When tetragonal Sc5AuAl4(110) (space group P4/mmm, #123) (9.5 Å thin film) is calculated with r²SCAN, the mean distance to the nearest neighbour is 2.885 Å, the distance between the film's outermost nuclei is 7.728 Å and the shortest distance between two atoms is 2.791 Å.